First-principles data

Crystal & Symmetry & System & Theory & Remark & Result \\
\hline
NbW & Cmmm & (100) surface, 8.1 Å film & DFT-PBE & - & mean distance to the nearest neighbour 2.695 Å; distance between the film's outermost nuclei 6.362 Å; shortest distance between two atoms 2.637 Å \\
(100) boron thiophosphate surface & I-4 & 5.3-Å-thick slab & DFT-r2SCAN & - & mean distance to the nearest neighbour 1.930 Å; distance between the film's outermost nuclei 3.369 Å; shortest distance between two atoms 1.836 Å \\
La-Au compound LaAu & Cmcm & (010) slab, 22.7-Å-thick slab & DFT-PBEsol & - & mean distance to the nearest neighbour 3.096 Å; distance between the film's outermost nuclei 20.07 Å; shortest distance between two atoms 3.029 Å \\
indium gallium sulfide InGaS$_2$ & Pmn2$_1$ & (100) slab, 5.7-Å-thick slab & DFT-PBEsol & doubtful & mean distance to the nearest neighbour 2.298 Å; shortest distance between two atoms 2.153 Å \\
tin silicide SnSi$_2$ & I4$_1$/amd & (110) slab, 8.7-Å-thick slab & DFT (LDA) & - & mean distance to the nearest neighbour 2.477 Å; distance between the film's outermost nuclei 7.243 Å; shortest distance between two atoms 2.361 Å \\
Te2As2S & C2/m & (010) surface, 5.8 Å film & DFT-PBE & - & mean distance to the nearest neighbour 2.456 Å; distance between the film's outermost nuclei 4.268 Å; shortest distance between two atoms 2.240 Å \\
(001) wolframite-type nickel tungstate surface & - & 9.9-Å-thick slab & DFT-PBE & - & mean distance to the nearest neighbour 1.865 Å; distance between the film's outermost nuclei 9.238 Å; shortest distance between two atoms 1.785 Å \\
(10-10) hcp cobalt surface & - & 10.8-Å-thick slab & DFT-PBE & - & mean distance to the nearest neighbour 2.445 Å; distance between the film's outermost nuclei 9.178 Å; shortest distance between two atoms 2.421 Å \\
2H-SnS2 & P-3m1 & sheet, 1 layer & PBE+D3(BJ) & - & mean distance to the nearest neighbour 2.586 Å; height between the outermost atoms 2.971 Å; lattice constant a 3.666 Å \\
FeB-type TiSi & Pnma & (001) surface, 10.0 Å film & DFT-PBE & - & mean distance to the nearest neighbour 2.468 Å; distance between the film's outermost nuclei 9.193 Å; shortest distance between two atoms 2.381 Å \\
lanthanum silver oxide LaAgO$_2$ & P6$_3$/mmc & (11-20) slab, 7.7-Å-thick slab & DFT-PBE & - & mean distance to the nearest neighbour 2.103 Å; distance between the film's outermost nuclei 5.413 Å; shortest distance between two atoms 2.023 Å \\
In3GaP4 & Cm & (010) surface, 6.1 Å film & DFT-r2SCAN & - & mean distance to the nearest neighbour 2.443 Å; distance between the film's outermost nuclei 4.642 Å; shortest distance between two atoms 2.319 Å \\
(111) bcc iron surface & Im-3m & 7.2-Å-thick slab & DFT-PBEsol & - & mean distance to the nearest neighbour 2.336 Å; distance between the film's outermost nuclei 6.202 Å \\
orthorhombic MnCoSi & Pnma & (010) surface, 7.2 Å film & DFT-PBEsol & - & mean distance to the nearest neighbour 2.311 Å; distance between the film's outermost nuclei 5.701 Å; shortest distance between two atoms 2.214 Å \\
Bi2InSbTe6 & Cm & sheet, 1 layer & PBE+D3(BJ) & - & mean distance to the nearest neighbour 3.004 Å; height between the outermost atoms 7.471 Å; lattice constant a 4.305 Å; lattice constant b 7.428 Å \\
LaCuOS & P-6m2 & (11-20) surface, 4.0 Å film & DFT-PBE & - & mean distance to the nearest neighbour 2.168 Å; distance between the film's outermost nuclei 2.704 Å; shortest distance between two atoms 2.136 Å \\
(001) rocksalt scandium bismuthide surface & - & 11.9-Å-thick slab & DFT-PBEsol & - & mean distance to the nearest neighbour 2.933 Å; distance between the film's outermost nuclei 9.274 Å; shortest distance between two atoms 2.882 Å \\
(100) yttrium oxytelluride surface & I4/mmm & 5.8-Å-thick slab & DFT-PBEsol & - & mean distance to the nearest neighbour 2.354 Å; distance between the film's outermost nuclei 3.934 Å; shortest distance between two atoms 2.080 Å \\
RhSi & P21/c & (010) surface, 6.9 Å film & DFT-PBE & - & mean distance to the nearest neighbour 2.382 Å; distance between the film's outermost nuclei 5.217 Å; shortest distance between two atoms 2.344 Å \\
Hf$_2$Se$_3$S$_3$ & Pm & two-dimensional crystal, 3-layer-thick film & PBE+D3(BJ) & - & mean distance to the nearest neighbour 2.450 Å; height between the outermost atoms 24.21 Å; mean spacing of the layers 9.035 Å \\
(110) elpasolite Cs$_2$KScCl$_6$ surface & Fm-3m & 7.8-Å-thick slab & DFT-PBE & - & mean distance to the nearest neighbour 2.758 Å; distance between the film's outermost nuclei 6.726 Å; shortest distance between two atoms 2.424 Å \\
PtPdSn8 & C222 & (100) surface, 9.8 Å film & DFT-PBE & - & mean distance to the nearest neighbour 2.731 Å; distance between the film's outermost nuclei 9.053 Å; shortest distance between two atoms 2.684 Å \\
(001) CrB-type strontium monosilicide surface & - & 12.2-Å-thick slab & DFT-PBE & - & mean distance to the nearest neighbour 2.834 Å; distance between the film's outermost nuclei 10.72 Å; shortest distance between two atoms 2.396 Å \\
Li-Ga compound Li$_3$Ga$_2$ & R-3m & (10-11) slab, 10.9-Å-thick slab & DFT-PBEsol & - & mean distance to the nearest neighbour 2.663 Å; distance between the film's outermost nuclei 11.07 Å; shortest distance between two atoms 2.629 Å \\
Fe-Co-Ni compound Fe$_2$CoNi & P4/mmm & (110) slab, 4.1-Å-thick slab & DFT-PBE & - & mean distance to the nearest neighbour 2.375 Å; distance between the film's outermost nuclei 2.195 Å; shortest distance between two atoms 2.366 Å \\
In6Se5S & Cm & sheet, 2 layers & PBE+D3(BJ) & - & mean distance to the nearest neighbour 2.621 Å; height between the outermost atoms 13.72 Å; mean spacing of the layers 8.296 Å \\
(001) NaTl-type NaIn surface & - & 7.4-Å-thick slab & DFT-PBE & - & mean distance to the nearest neighbour 3.225 Å; distance between the film's outermost nuclei 6.629 Å; shortest distance between two atoms 3.122 Å \\
(100) BiSi$_2$NbO$_8$ surface & I-4m2 & 10.2-Å-thick slab & DFT-r2SCAN & - & mean distance to the nearest neighbour 1.720 Å; distance between the film's outermost nuclei 9.116 Å; shortest distance between two atoms 1.594 Å \\
magnesium mercury iodide MgHgI$_4$ & P2$_1$/m & two-dimensional crystal, 1-layer slab & PBE+D3(BJ) & - & mean distance to the nearest neighbour 2.775 Å; height between the outermost atoms 3.654 Å; lattice constant a 4.319 Å; lattice constant b 8.594 Å \\
titanium tantalum silicide TiTaSi$_4$ & P2/c & (010) slab, 8.6-Å-thick slab & DFT-PBEsol & - & mean distance to the nearest neighbour 2.543 Å; distance between the film's outermost nuclei 6.580 Å; shortest distance between two atoms 2.516 Å \\
titanium niobium oxide TiNbO$_4$ & Cmmm & (100) slab, 9.9-Å-thick slab & DFT-PBEsol & - & mean distance to the nearest neighbour 1.917 Å; distance between the film's outermost nuclei 9.108 Å; shortest distance between two atoms 1.814 Å \\
(0001) C40 niobium disilicide surface & P6$_2$22 & 10.9-Å-thick slab & DFT-PBEsol & - & mean distance to the nearest neighbour 2.572 Å; distance between the film's outermost nuclei 8.826 Å; shortest distance between two atoms 2.544 Å \\